{"formula": "rhombohedral Tm3ScS6", "sg": "R3", "xc": "HSE06", "remark": "4f levels left out", "theoretical smallest direct band-gap energy Eg,dir [eV]": 3.45}
{"formula": "orthorhombic LaIrO3", "sg": "Pnma", "xc": "HSE06", "theoretical smallest direct band-gap energy Eg,dir [eV]": 2.30}
{"formula": "orthorhombic EuPdGe", "sg": "Pnma", "xc": "r2SCAN", "net spin moment [μB per atom]": 0.00}
{"formula": "TlCu2PtO4", "sg": "I4/mmm", "xc": "r²SCAN+rVV10", "ΔEf [eV atom⁻¹]": -0.75}
{"formula": "monoclinic InAlO3", "sg": "C2/m", "xc": "PBE", "bulk modulus B [GPa]": 141}
{"formula": "rhombohedral Ce2Mn2Fe15", "sg": "R-3m", "xc": "PBE", "cell volume per atom [Å3/atom]": 13.2}
{"formula": "GeB2O5", "sg": "P-421m", "xc": "PBE", "theoretical smallest direct band-gap energy Eg,dir [eV]": 4.33}
{"formula": "triclinic YHfNbO6", "sg": "P-1", "xc": "HSE06", "theoretical Eg [eV]": 5.10}
{"formula": "tetragonal BaMoO3", "sg": "P4/mmm", "xc": "r²SCAN+U", "volumetric mass density [g/cm³]": 6.89, "energy relative to the most stable decomposition products [meV per atom]": -40, "electronic density of states at the Fermi level N(EF) [per eV per atom]": 0.14, "measured": "BaMoO3 (cubic perovskite, Pm-3m): density 7.08 g/cm³ (theoretical density)"}
{"formula": "monoclinic CsHf2Se4", "sg": "P2/m", "case": "spin-unpolarized", "xc": "PBE", "volumetric mass density [g/cm³]": 6.01, "E_coh per atom [eV atom⁻¹]": 4.81, "electronic density of states at the Fermi level N(EF) [per eV per atom]": 0.35}
{"formula": "Zr3Pt3As4", "sg": "I-43d", "xc": "r²SCAN+rVV10", "net spin moment [μB per atom]": 0.00}
{"formula": "WNiB2", "sg": "Pnma", "xc": "PBE", "ΔEf [eV atom⁻¹]": -0.34}
{"formula": "NaRhGeO4", "sg": "P-6", "xc": "r2SCAN", "ΔEf [eV atom⁻¹]": -1.55}
{"formula": "hexagonal Ca3Sn5", "sg": "P-62m", "xc": "r2SCAN", "ΔEf [eV atom⁻¹]": -0.54}
{"formula": "monoclinic Bi2Ge7Te10", "sg": "Cm", "xc": "r²SCAN+rVV10", "cell volume per atom [Å3/atom]": 29.1}
{"formula": "tetragonal Ac2FeAlO6", "sg": "P4/mmm", "xc": "r²SCAN+U", "maximum local magnetic moment [μ_B]": 3.88, "magnetisation μ0M [T]": 0.00, "energy of the lowest non-ferromagnetic order relative to the ferromagnetic state [meV per magnetic atom]": -273}
{"formula": "orthorhombic RbCaHfF7", "sg": "Cmcm", "xc": "HSE06", "theoretical smallest direct band-gap energy Eg,dir [eV]": 8.85, "volumetric mass density [g/cm³]": 4.38, "energy relative to the most stable decomposition products [meV per atom]": -16}
{"formula": "orthorhombic EuNiAl4", "sg": "Cmcm", "xc": "r2SCAN", "ΔEf [eV atom⁻¹]": -0.49}
{"formula": "monoclinic SiB2O5", "sg": "C2", "xc": "r²SCAN0", "theoretical Eg [eV]": 8.89}
{"formula": "tetragonal La2CeO4Te", "sg": "P4/mmm", "xc": "PBE", "theoretical smallest direct band-gap energy Eg,dir [eV]": 0.16}
{"formula": "hexagonal KNaPtC2", "sg": "P6_3mc", "xc": "r2SCAN", "net spin moment [μB per atom]": 0.00}
{"formula": "cubic MgNi2Ge", "sg": "Fm-3m", "xc": "r2SCAN", "net spin moment [μB per atom]": 0.00}
{"formula": "MgZr2N2Se2", "sg": "R-3m", "xc": "HSE06", "theoretical Eg [eV]": 1.79}
{"formula": "palmierite-type lead orthovanadate", "xc": "r2SCAN", "ΔEf [eV atom⁻¹]": -2.05, "measured": "Pb3V2O8 (P21/c): formation enthalpy -567.7 kcal/mol (powder, 298.15 K, from the elements, solution calorimetry)"}
{"formula": "hexagonal Sc2Fe3Co", "sg": "P6_3/mmc", "xc": "r2SCAN", "maximum local magnetic moment [μ_B]": 2.64, "magnetisation μ0M [T]": 0.92, "absolute value of the spin polarization at EF [%]": 7, "energy of the lowest non-ferromagnetic order relative to the ferromagnetic state [meV per magnetic atom]": 98}
{"formula": "Mg2CrRuO6", "sg": "P-31c", "xc": "r²SCAN+rVV10", "ΔEf [eV atom⁻¹]": -2.21}
{"formula": "Fe3As", "sg": "Fm-3m", "xc": "r2SCAN", "volumetric mass density [g/cm³]": 8.33, "energy relative to the most stable decomposition products [meV per atom]": 126, "E_coh per atom [eV atom⁻¹]": 4.15, "electronic density of states at the Fermi level N(EF) [per eV per atom]": 0.66}
{"formula": "cubic KNa2Bi", "sg": "Fm-3m", "xc": "HSEsol", "ΔEf [eV atom⁻¹]": -0.47}
{"formula": "cubic GaCr4Se8", "sg": "F-43m", "xc": "r2SCAN", "ΔEf [eV atom⁻¹]": -0.78}
{"formula": "rhombohedral TlTaN2", "sg": "R-3m", "xc": "r²SCAN+rVV10", "cell volume per atom [Å3/atom]": 14.3}
{"formula": "orthorhombic Sr2IrPtSn2", "sg": "Pmc2_1", "xc": "r2SCAN", "volumetric mass density [g/cm³]": 9.21, "energy relative to the most stable decomposition products [meV per atom]": 24, "E_coh per atom [eV atom⁻¹]": 4.56, "electronic density of states at the Fermi level N(EF) [per eV per atom]": 0.49}
{"formula": "tetragonal Cu2CdO2", "sg": "P4_12_12", "xc": "HSE06", "ΔEf [eV atom⁻¹]": -0.68}